Simulation summary

Li2NdAgBi (space group P4/nmm) by r2SCAN → crystal density 7.12 g/cm³, N(EF) 0.422 per eV per atom